First-principles data

## N-decorated O vacancy near the interface of amorphous SiO2 on amorphous InGaZnO4 (interface model 2), within non-crystalline InGaZnO4, 0.5 Å from interface no. 2
HISS results
remark: one site in one model; shallow levels aren't counted; includes a wider rearrangement of the stack; a more oxidized form may be more stable; a charge that is stable in HSE06 wasn't tried in r2SCAN
energetically favored charge state with the Fermi level at the top of the valence band of amorphous InGaZnO4: 5 e